LAK ΔSCF on r2SCAN geometries run on amorphous InGaZnO4 of low density (4.75 g/cm³), O atom (of those within 4 Å) whose 1s level changes most at an O vacancy (charge +2) (remark: not checked against measurements; a learned potential made the glass; without the cell's charged background, about 0.2 eV higher per unit of positive charge; some sites aren't minima in HSE06; some sites include a lasting rearrangement of the glass) finished: avg. ΔBE(O 1s) (31 sites, vs. mean O BE of the defect-free film) = 0.55 eV, lowest O 1s core-level shift among 31 sites, relative to the mean O 1s binding energy of the defect-free film = -0.26 eV, highest O 1s core-level shift among 31 sites, relative to the mean O 1s binding energy of the defect-free film = 1.17 eV, O 1s core-level binding energy shift relative to the O average in the defect-free film, averaged over the 3 sites bonded to 2 Ga and 1 Zn = 0.75 eV, O 1s core-level binding energy shift relative to the O average in the defect-free film, averaged over the 4 sites bonded to 2 In and 1 Ga = 0.23 eV, O 1s core-level binding energy shift relative to the O average in the defect-free film, averaged over the 3 sites bonded to 3 In and 1 Zn = 0.08 eV